DFT results

the cubic BaO(100)/tetragonal Ba3In2O6(001) interface was studied in r2SCAN+rVV10 with HSE06 band edges, where its valence offset (film less substrate) equals 1.03 eV and its conduction offset (film less substrate) equals 2.14 eV.